DFT results

BaCdTe2 (space group R-3m), at 6 GPa | PBE | mean atomic volume 31.7 A^3/atom
BaSrRu2O6 (space group Imm2, orthorhombic) | AM05 | net magnetization 0.23 μ_B/atom
rutile GeO2 (space group P42/mnm), +2.4% biaxial strain in the (001) plane | GW (G₀W₀@PBE) | computed lowest direct band-gap energy E_dir 2.858 eV; vs experiment: unstrained GeO2 (rutile, P42/mnm): band gap 4.68 eV
ScNbO4 (space group P-4m2, tetragonal) | SevenNet-0+D3(BJ) (machine-learned potential) (remark: without LO-TO splitting) | top zone-centre optical mode 650 cm⁻¹